Simulation summary

amorphous indium gallium oxide with an atomic In:Ga ratio of 2:1, O atom (bonded to 1 In and 2 Ga; to 2 In and 2 Ga without the defect; 3.82 Å from the defect) at interstitial H (charge -1; as a hydroxyl; nearest metals In at 2.4 Å, In at 2.6 Å, In at 2.7 Å, In at 2.8 Å and Ga at 3.1 Å) by LAK on r2SCAN geometries (remark: such values missed their lab check; a learned potential made the glass; metals trap two of the electrons, and in HSE06 such forms are almost never as stable as charge +1) => ¹⁷O quadrupole coupling constant (C_Q) 4.66 MHz
TiAl3 [I4/mmm], iron on the aluminum site (FeAl), the lowest of the inequivalent sites, rich limits set by the pure elements or spontaneous vacancies, ignoring other compounds by r2SCAN meta-GGA (remark: not checked against measurements) => dissolution energy of Fe from bulk Fe (Ti-rich) 0.50 eV, dissolution energy of Fe from bulk Fe (Al-rich) 1.08 eV
zinc-doped GaAs (F-43m) with a dopant concentration of 6.9×10²⁰ atoms/cm³ (3.12% of the gallium replaced), periodic array of neutral dopants, at the undoped r2SCAN lattice, no spin-orbit coupling by LAK on r2SCAN geometries (remark: the same calculation in HSE06 missed its lab check) => calculated shift in bandgap energy from the undoped to the doped crystal (host-like band edges) -0.028 eV
gas-phase reaction In(tBu)Cl2 → InHCl2 + Me2C=CH2 by CCSD(T)//PBE0-D3(BJ) (remark: not checked against measurements) => enthalpy of activation, ΔH‡, at T = 298 K for one step 212.9 kJ/mol
Hf0.5Zr0.5O2 in the polar orthorhombic Pca2_1 structure with Y replacing 3.12% and Sc replacing 3.12% of the cations, charge-balanced by vacancies on 1.56% of the O sites, stress-free, one quasi-random Hf15Zr15YScO63 cell by DFT (PBEsol) (remark: not checked against measurements) => unit-cell parameter a 5.243 Å, cell length b 5.044 Å, c lattice parameter 5.077 Å
a 4-layer stack of MoSe2 in AbA BcB AbA BaB stacking, sites lettered from the bottom, anions in capitals by DFT-LDA (remark: not checked against measurements; the LDA lacks long-range dispersion) => layer-layer binding energy per vdW interface 13.13 meV/Å²
adsorbed NH on the (0001) surface of ruthenium, 1.02 nm² cell by optB88-vdW//rev-vdW-DF2 => ΔEf per adsorbate at 1.0 nm^-2 vs. NH3(g) and H2(g), mean -0.80 eV, ΔEf per adsorbate at 3.9 nm^-2 vs. NH3(g) and H2(g), mean -0.72 eV, ΔEf per adsorbate at 5.9 nm^-2 vs. NH3(g) and H2(g), mean -0.57 eV, ΔEf per adsorbate at 7.9 nm^-2 vs. NH3(g) and H2(g), mean -0.52 eV, ΔEf per adsorbate at 9.8 nm^-2 vs. NH3(g) and H2(g), mean -0.42 eV, ΔEf per adsorbate at 11.8 nm^-2 vs. NH3(g) and H2(g), mean -0.27 eV
β-Si3N4(0001) with mixed OH/NH termination (6.0 and 6.0 groups per nm², respectively), reaction O-H* + MoCp2H2 → O-MoH2(C5H5)* + CpH (MoCp2H2 = bis(cyclopentadienyl)dihydridomolybdenum), 1.50 nm² cell by r2SCAN+rVV10 (remark: not checked against measurements; the slab has a lower form) => E(adsorbed products) − E(separated reactants) -0.06 eV, ΔE_rxn (separated reactants → separated products) 1.13 eV, gaseous product desorption energy 1.19 eV
a-HfO2, reaction Hf-O + H2 → Hf-H + H-O of one molecule with one Hf-O bond, at one 2.2 Å bond picked as typical, with the attacked Hf bonded to 8 O, and the leaving O to 3 Hf at angles of 103° and 144° to the bond by PBE0-D3(BJ) on r2SCAN+rVV10 geometries (remark: barely checked against measurements; a learned potential made the glass; other bonds change too; probably about 0.2 eV too low, to judge by coupled cluster on molecules; the search is unsure in glasses with a metal; includes the molecule's move from another atom, where it may react more easily; the attacked bond doesn't fully break; a higher saddle may lie on the way) => transition-state energy above the molecule's lowest state beside the bond 2.20 eV
amorphous gallium zinc oxide with an atomic Ga:Zn ratio of 5:1, O atom (bonded to 1 Ga and 2 Zn; to 2 Ga and 2 Zn without the defect; 2.58 Å from the defect) at an O vacancy holding one H (charge +1; as H on metal; the missing O was bonded to 2 Ga and 2 Zn; nearest metals Ga at 1.9 Å, Zn at 2.0 Å, Zn at 2.3 Å, Ga at 2.4 Å and Ga at 3.2 Å) by LAK on r2SCAN geometries (remark: such values missed their lab check; a learned potential made the glass) => ¹⁷O quadrupole coupling constant (C_Q) 4.99 MHz
melt-quenched amorphous InGaZnO4 (quench rate 3 K/ps), O atom (bonded to 2 In and 2 Ga at 1.91 to 2.23 Å), defect-free, quenched sample 1 by r2SCAN with semicore states (remark: such values missed their lab check; a learned potential made the glass) => ¹⁷O quadrupole coupling constant (C_Q) -2.02 MHz
gaseous NiClBr⁺, quartet, cation of: bromochloronickel by ωB97M-V//ωB97X-D3(BJ) (remark: the doublet is spin-contaminated, so the true gap may differ much; a ground state's spin is unsure) => doublet-state electronic energy with respect to the quartet state 0.09 eV